Computed values

Calculations on the body-centred cubic W(001) / C / body-centred cubic W(001) stack with C at 8.3 × 10¹⁴ cm⁻² (listed from the bottom up, close-packed rows parallel) with r²SCAN (remark: this method missed its lab check; an idealized interface; it has moments that may be an artifact) yield a lowest work of separation over all cuts of 4.71 J/m^2.
Calculations on the 11 non-hydroxyl O atoms (those within 4 Å of the defect) at interstitial H (charge +1; as a hydroxyl; nearest metals Zn at 2.4 Å, In at 2.5 Å, In at 2.7 Å, In at 2.7 Å and Zn at 3.6 Å) in a-InGaZnO4 at a low density of 5.24 g/cm³ with r²SCAN (remark: not checked against measurements; a learned potential made the glass; without the cell's charged background, about 0.2 eV higher per unit of positive charge) yield a mean O 1s ΔBE (initial state, same atoms, defective minus defect-free) of 0.22 eV.